We ran TASK on a Ga vacancy near the interface of Al2O3 on GaN(0001) (0.8 Å into the GaN from interface 1, the Ga face, (0001), of GaN against Al2O3) (remark: one site in one model; shallow levels aren't counted; the defect moves or rebonds away from this site; includes a wider rearrangement of the stack) and found that its preferred charge state in the p-type limit (Fermi level at the GaN VBM) is 3 e and its favored charge state under n-type-limit conditions, EF = EC of GaN is -3 e.
When the F_N defect near the interface of Si₃N₄ with the polar faces of GaN (1.2 Å inside GaN from interface 1, Si₃N₄/GaN on the (0001) Ga face) is calculated with HSE06 (remark: one site in one model; shallow levels aren't counted), the preferred charge state in the p-type limit (Fermi level at the GaN VBM) is 2 e and the favored charge state under n-type-limit conditions, EF = EC of GaN is 0.00 e.